Calculated properties

## bare CoSi2(111), ending in a Si-Co-Si trilayer, surface Co atom (bonded to 7 Si, and to W of the adsorbate; 0.6 Å below the adsorbate-free surface's top heavy atom) beside reacted W(CO)6 (split into C5O5W (on Co and Si) and CO (on Co)), coverage 0.91 per nm²
PBEsol ΔSCF on r2SCAN+rVV10 geometries results
remark: its lab check passed, but had no case like this; other products may be lower
Co 2p3/2 chemical shift referenced to the substrate's own Co 2p3/2 line: -0.18 eV

## clean (0001) surface of cobalt, surface Co atom (bonded to 9 Co, and to S of the adsorbate; level with the adsorbate-free surface's top heavy atom) beside reacted MeSO3H (split into CH3O2S (on Co) and OH (on Co)), coverage 1.19 × 10¹⁴ cm⁻²
PBEsol ΔSCF on r2SCAN+rVV10 geometries results
remark: its lab check passed, but had no case like this; other products may be lower; about the mean of a spin-split line
Co 2p3/2 chemical shift referenced to the substrate's own Co 2p3/2 line: -0.07 eV